compound & space group & method & remark & enthalpy of mixing ΔH$_{mix}$ from the P4/nmm end members MnAlGe and MnAlSi [meV per atom] \\
\hline
Mn4Al4Si3Ge & I4mm & HSE06 & doubtful & 3.138 \\